* tetragonal Zr2PbO2 in I4/mmm: r2SCAN logarithmic mean energy of the phonons that couple in r2SCAN 11.4 meV, London penetration depth without defects in r2SCAN 64 nm, coherence length without defects in r2SCAN 124 nm, spread of the superconducting gap over the Fermi surface in r2SCAN 59 %, product of λ and the phonons' mean square energy in r2SCAN 338 meV²